First-principles data

Q: What does HSE06 hybrid DFT give for Mg₃PtGa₃Ge₂ (space group P6̄2m)?
A: The compression modulus is 81 GPa.

Q: What does DFT (PBEsol) give for the (010) face of tsumgallite (HGaO₂) (film thickness 5.9 Å)?
A: The IP is 7.42 eV.